We ran r²SCAN on monoclinic β-Ga2O3 (C2/m) with 8.33% of the Ga atoms replaced by Ti (3.2×10²¹ cm⁻³) (periodic array of neutral dopants, site beside 6 O, at the undoped r2SCAN lattice) (remark: not checked against measurements; dopant states pin the Fermi level, so the carrier count is an estimate) and found that its change from spin-orbit coupling in the Fermi level's depth in the band (undoped host with as many electrons in rigid bands) is 0.000 eV.